Calculated properties

## an O vacancy with added F near the interface of amorphous HfO2 on amorphous SiO2, 0.8 Å into the amorphous SiO2 from interface 1
DFT-r2SCAN results
remark: one site in one model; not checked against measurements
binding energy relative to interstitial F 4.8 Å into amorphous SiO2, bound positive, midgap Fermi level of amorphous HfO2: 2.37 eV
Eb (positive if bound) vs. interstitial F 4.8 Å into amorphous SiO2, EF at the conduction band minimum of amorphous HfO2: -2.07 eV